Computed values

cubic Laves phase Fe2Hf
functional: r²SCAN
net magnetization: 1.23 μ_B/atom
expt.: saturation moment per atom = 0.973 μB (MgCu2 type)

Rh3MgCa4H12 [Im-3m]
functional: r²SCAN
volume per atom: 10.1 Å^3/atom